DFT results

Task: estimate the DFT-PBEsol result for C_i[0] in Sr3LaPt8 in Cm, monoclinic (36-atom host supercell).
Answer: N(E) within ~0.4 eV of EF 0.511 states/eV per atom

Q: What does hybrid DFT (HSE06) give for a neutral O interstitial in NiAl in I41/amd (36-atom cell, Ni-rich) (remark: doubtful: it includes the strain energy of another functional's geometry)?
A: The formation enthalpy is -0.4 eV.